Simulation summary

Crystal & Symmetry & Case & Functional & Remark & Result \\
\hline
Ca₅Pd₂ & P1̄ & - & GGA-PBEsol & - & density of states within about 0.4 eV of the Fermi level 0.595 states/eV per atom \\
NbW₃S₇Se & Cm & - & LDA & - & density of states within about 0.4 eV of the Fermi level 0.287 states/eV per atom \\
TiTaSn₄ & I4/mcm & Mo_Ti center, substitution level 1/4 & MS0 & - & density of states within about 0.4 eV of the Fermi level 0.588 states/eV per atom \\
Pd4Au2Ag & P1 & neutral Ag vacancy (next to 2 Ag, 2 Au and 8 Pd), 28-atom cell & HSE06 & - & density of states within about 0.4 eV of the Fermi level 0.706 states/eV per atom \\
TiPt₃Se₈ & P2/m & - & r2SCAN+D3(BJ) & - & density of states within about 0.4 eV of the Fermi level 0.257 states/eV per atom \\
HfAuAl & P6₃/mmc & Auᵢ⁰ center, calculated in a cell of 36 atoms & GGA-PBEsol & - & density of states within about 0.4 eV of the Fermi level 0.572 states/eV per atom \\
Ca2Pt3InAl4 & P-4m2 & Zn substituting for In, 1 in 4 & HSE06 & - & density of states within about 0.4 eV of the Fermi level 0.393 states/eV per atom \\
MnFe2Rh9 & P4/mmm & neutral Fe vacancy, 48-atom cell & r²SCAN & not the ground state & density of states within about 0.4 eV of the Fermi level 1.149 states/eV per atom; spin polarisation near the Fermi level 11.10 %; largest spin moment on one atom 3.884 μB \\
Co₂Al₅ & P6₃/mmc & Pb_Co center (12-fold site), substitution level 1/8 & LDA & - & density of states within about 0.4 eV of the Fermi level 0.386 states/eV per atom \\
ZrCo₃B₂ & P6/mmm & Ga_B center, substitution level 1/12 & r2SCAN+SOC & - & density of states within about 0.4 eV of the Fermi level 0.477 states/eV per atom \\
MgCu₆Al & P6̄m2 & Mg_Cu⁰ center (site 1 of 2), calculated in a cell of 24 atoms & r²SCAN & - & density of states within about 0.4 eV of the Fermi level 0.294 states/eV per atom \\
Ba₂PtZn₃Ga₄ & P4̄m2 & - & HSE06 & - & density of states within about 0.4 eV of the Fermi level 0.377 states/eV per atom \\
Ca₃PbCu₄As₄F₄ & I4mm & - & GGA-PBEsol & - & density of states within about 0.4 eV of the Fermi level 0.382 states/eV per atom; highest zone-centre vibration of the computed cell 379.6 cm⁻¹ \\
Heusler MnCo₂Ge & - & Re_Mn center, substitution level 1/8 & r²SCAN & - & density of states within about 0.4 eV of the Fermi level 0.345 states/eV per atom; spin polarisation near the Fermi level 74.89 %; net spin moment of the cell 40.01 μB; largest spin moment on one atom 3.332 μB \\
Ca2Ir3NiGe4 & C222 & In substituting for Ge (site 1 of 3), 1 in 12 & LDA & - & density of states within about 0.4 eV of the Fermi level 0.555 states/eV per atom \\
Hf₆TiC₇ & R3̄m & Va_C⁰ center (site 1 of 4), calculated in a cell of 42 atoms & optB88-vdW & - & density of states within about 0.4 eV of the Fermi level 0.172 states/eV per atom \\
corundum-type V2O3 & R-3c & Mn substituting for V, 6.25% Mn & GGA-PBEsol & doubtful & density of states within about 0.4 eV of the Fermi level 0.578 states/eV per atom; spin polarisation near the Fermi level 21.36 %; net spin moment of the cell 17.56 μB; largest spin moment on one atom 3.062 μB \\
Y₂Ir₃GaSi₄ & C222 & - & HSE06 & - & density of states within about 0.4 eV of the Fermi level 0.373 states/eV per atom \\
Pt2CuAl & P4/mmm & Li substituting for Al, 25% Li & LDA & - & density of states within about 0.4 eV of the Fermi level 0.394 states/eV per atom \\
LaHfNbN₃ & P2₁/m & - & HISS & - & density of states within about 0.4 eV of the Fermi level 0.238 states/eV per atom \\
CaLa₃Se₄ & Pm3̄m & - & GGA-PBEsol & - & density of states within about 0.4 eV of the Fermi level 0.523 states/eV per atom \\
Ca3Pt4Zn7 & P-1 & Ta substituting for Ca (18-fold site), 1 in 6 & GGA-PBEsol & - & density of states within about 0.4 eV of the Fermi level 0.399 states/eV per atom \\
ZrMn₄In & F4̄3m & Sc_Zr center, substitution level 1/4 & HSE12 & - & density of states within about 0.4 eV of the Fermi level 0.334 states/eV per atom; spin polarisation near the Fermi level -24.46 %; net spin moment of the cell 59.89 μB; largest spin moment on one atom 4.142 μB \\
ZrAuZn₄ & P6/mmm & Va_Zn⁰ center, calculated in a cell of 36 atoms & r2SCAN+SOC & - & density of states within about 0.4 eV of the Fermi level 0.385 states/eV per atom \\
α-ThSi2-type lanthanum digermanide & I4₁/amd & Al_Ge center, substitution level 1/20 & r²SCAN & - & density of states within about 0.4 eV of the Fermi level 0.436 states/eV per atom \\
Ti₃Cu₄ & I4/mmm & Mg_Ti center (10-fold site), substitution level 1/15 & GGA-PBEsol & - & density of states within about 0.4 eV of the Fermi level 0.558 states/eV per atom; net spin moment of the cell 0.000 μB; largest spin moment on one atom 0.000 μB \\
Pt₂Ni₂Cu₂Al₉ & P3m1 & - & HSE06 & - & density of states within about 0.4 eV of the Fermi level 0.160 states/eV per atom \\
LaPt₄Zn₆ & P6̄m2 & Ag_Zn center (11-fold site), substitution level 1/18 & HISS & - & density of states within about 0.4 eV of the Fermi level 0.307 states/eV per atom \\
Hf₄FePt & P4/mcc & Os_Fe center, substitution level 1/4 & HSE06 & - & density of states within about 0.4 eV of the Fermi level 0.668 states/eV per atom \\
RuRhNi₂Cu₈ & I4/mmm & - & mBEEF & - & density of states within about 0.4 eV of the Fermi level 0.681 states/eV per atom; spin polarisation near the Fermi level -17.19 %; largest spin moment on one atom 1.495 μB \\
RhPt12In3 & P4/mmm & neutral Pt vacancy (site 3 of 5), 32-atom cell & LDA & - & density of states within about 0.4 eV of the Fermi level 0.946 states/eV per atom \\
TiIr₂Ga & P4/mmm & - & vdW-DF-cx & - & density of states within about 0.4 eV of the Fermi level 0.554 states/eV per atom \\